Simulation summary

[r2SCAN+rVV10] In32P31O (space group P-43m): net magnetic moment μ = 0.00 μB/atom
[r2SCAN+rVV10] Lu3Ir (space group Pnma, orthorhombic): net magnetic moment μ = 0.00 μB/atom
[hybrid DFT (HSE06)] CsNdW2O8 (space group C2/c, monoclinic) (remark: 4f levels left out): computed Eg (direct) = 5.18 eV, computed band gap with SOC = 5.09 eV
[PET-MAD, by heating in classical dynamics] monoclinic Pt3Si, temperature: 1600: Ts (first symmetry-changing transition of the MD-averaged structure, universal ML potential) = 550 K
[r2SCAN+U] Bi2FeO6 (space group P42/mnm, tetragonal): maximum local magnetic moment = 3.97 μB, magnetisation μ0M = 0.44 T, magnitude of the spin polarization at the Fermi level = 57 %, energy of the lowest non-ferromagnetic order relative to the ferromagnetic state = 6 meV per magnetic atom
[r2SCAN+rVV10] Ag2SiSe3 (space group Cmc21, orthorhombic): shear modulus = 12 GPa, modulus of elasticity in tension = 34 GPa
[DD-RSH-CAM] Mg6SiO8 (space group Fm-3m, cubic): computed bandgap energy = 8.99 eV
[r2SCAN+rVV10] Nd5CuTe4 (space group I4/m, tetragonal), neutral Te vacancy defect (remark: 4f moments left out): vacancy-induced Δμ_tot = 0.00 μB
[r2SCAN+rVV10] BS (0001) (space group R3m, rhombohedral): γ_surf = 0.15 J m⁻²
[r2SCAN+rVV10] Ge2As2Se5 (space group P-3m1), (0001) surface: valence band maximum below the vacuum level = 5.25 eV
[DFT (r2SCAN)] Hf2(CN2)N2 (space group P-3m1, trigonal): mass density = 8.22 g/cm^3, decomposition energy (negative if stable) = -38 meV atom⁻¹, atomization energy per atom = 6.96 eV/atom
[DFT (r2SCAN)] In31RhTe16S32 (space group Cm), (20-1) surface (remark: may be polar): γ_surf = 0.44 J m⁻²